{"formula": "cubic indium(III) oxide", "case": "(Ga_In–Ti_In) defect complex, In site (6 × O, 2.13–2.23 Å), q = +1", "xc": "r²SCAN", "remark": "such values missed their lab check, which had only other elements", "In 3d ΔBE (initial state, defective minus perfect crystal, 2-atom average at 3.2 Å from the defect center) [eV]": 0.40, "initial-state In 3d BE shift vs. pristine bulk (one atom, 3.8 Å from defect center) [eV]": 0.34, "initial-state In 3d BE shift vs. pristine bulk (one atom, 4.6 Å from defect center) [eV]": 0.34, "initial-state In 3d BE shift vs. pristine bulk (one atom, 4.8 Å from defect center) [eV]": 0.33}